Simulation summary

bare TiN(100) substrate compared with an amorphous Si3N4 substrate exposing 4.3 NH2 and 4.3 NH sites per nm², initial uptake of bis(ethylcyclopentadienyl)ruthenium after the inhibitor pivalic acid (100 Pa; a full layer wherever it stays), 10 Pa precursor partial pressure by transition-state theory on optB88-vdW//r2SCAN+rVV10 (no better than guessing on published processes) (remark: r2SCAN+rVV10 missed its lab check on sticking probabilities; first steps on ideal surfaces, not a film's selectivity; one patch of a glass that a learned potential made; the limits are for a further step that takes 1 s or no time; the slab has a lower form; this approach missed its lab check on selectivity; uptake on Si3N4 may be too low; uptake on TiN(100) may be too low) => lower-bound estimate of the decadic logarithm of the uptake-rate ratio of TiN(100) to Si3N4 at 150 °C 72.3, lower-bound estimate of the decadic logarithm of the uptake-rate ratio of TiN(100) to Si3N4 at 250 °C 58.5, lower-bound estimate of the decadic logarithm of the uptake-rate ratio of TiN(100) to Si3N4 at 350 °C 49.2, log10(r_TiN(100)/r_Si3N4) upper bound (150 °C) 78.7, log10(r_TiN(100)/r_Si3N4) upper bound (250 °C) 63.7, log10(r_TiN(100)/r_Si3N4) upper bound (350 °C) 53.6